Fe3Pt2 (P4/mmm), nonmagnetic calculation by GGA-PBE -> D(E) averaged from about 0.4 eV below to about 0.4 eV above EF 1.978 states/eV per atom, ΔE relative to the FM-initialized calculation 518.5 meV per Fe atom
Fe3SSe2 (P4/nmm) by rev-vdW-DF2 -> D(E) averaged from about 0.4 eV below to about 0.4 eV above EF 0.719 states/eV per atom, spin polarisation in the vicinity of the Fermi level -2.59 %, largest atomic spin magnetic moment 0.094 μB
TaMo2N3 (P-3m1), (10-10) in-plane biaxial strain of +1.5% by r²SCAN -> D(E) averaged from about 0.4 eV below to about 0.4 eV above EF 0.415 states/eV per atom
MoAl12 (Im-3), -3% uniaxial strain along [111], other dimensions held by GGA-PBEsol -> D(E) averaged from about 0.4 eV below to about 0.4 eV above EF 0.309 states/eV per atom, ΔE vs. the undeformed cell 7.787 meV atom⁻¹, uniaxial stress (tension positive) -5.124 GPa
Zr3CN2 (C2/m) by GGA-PBE -> D(E) averaged from about 0.4 eV below to about 0.4 eV above EF 0.294 states/eV per atom
GaSn11 (Cm), (001) in-plane biaxial strain of -1.6% by PBE+D3(BJ) -> D(E) averaged from about 0.4 eV below to about 0.4 eV above EF 0.461 states/eV per atom
TiIr3O8 (C2/m), P = 5 GPa by vdW-DF -> D(E) averaged from about 0.4 eV below to about 0.4 eV above EF 0.432 states/eV per atom
PdNiGeSi (Pm), -2% uniaxial strain along [100] by r²SCAN -> D(E) averaged from about 0.4 eV below to about 0.4 eV above EF 0.276 states/eV per atom, ΔE vs. the undeformed cell 2.794 meV atom⁻¹, uniaxial stress (tension positive) -3.160 GPa
PdNi6AuIn4 (Pmm2) by GGA-PBEsol -> D(E) averaged from about 0.4 eV below to about 0.4 eV above EF 0.762 states/eV per atom
MgFeCr4O8 (Imm2), -0.75% uniaxial strain along [100] by GGA-PBEsol (remark: doubtful) -> D(E) averaged from about 0.4 eV below to about 0.4 eV above EF 0.232 states/eV per atom, spin polarisation in the vicinity of the Fermi level -97.71 %
FePt3 (P4/mmm), (001) in-plane biaxial strain of +2.25% by GGA-PBE -> D(E) averaged from about 0.4 eV below to about 0.4 eV above EF 0.953 states/eV per atom, largest atomic spin magnetic moment 3.270 μB [measured: unstrained FePt3 (Cu3Au type, Pm-3m): ordered moment = 3.3 μB (for Fe, 0 K, saturation moment)]
MnB2 (P6/mmm), +3% (0001) biaxial strain, out-of-plane dimension fixed by DFT-LDA -> D(E) averaged from about 0.4 eV below to about 0.4 eV above EF 0.216 states/eV per atom, largest atomic spin magnetic moment 2.595 μB [measured: unstrained MnB2 (P6/mmm): ordered moment = 2.6 μB (for Mn, 77 K)]
TaW (Cmmm) by DFT-LDA -> D(E) averaged from about 0.4 eV below to about 0.4 eV above EF 0.717 states/eV per atom
TaNSe (P2_1/c), +1.6% strain along [010], no Poisson relaxation by r²SCAN -> D(E) averaged from about 0.4 eV below to about 0.4 eV above EF 0.108 states/eV per atom
Si7C4Ge3 (Imm2), (001) in-plane biaxial strain of -2.4% by GGA-PBEsol -> D(E) averaged from about 0.4 eV below to about 0.4 eV above EF 0.172 states/eV per atom, average in-plane stress (σxx + σyy)/2 (tensile > 0) -5.537 GPa
PdSe2 (Pa-3), -2.4% uniaxial strain along [110] by GGA-PBEsol -> D(E) averaged from about 0.4 eV below to about 0.4 eV above EF 0.578 states/eV per atom, ΔE vs. the undeformed cell 2.472 meV atom⁻¹, uniaxial stress (tension positive) -1.709 GPa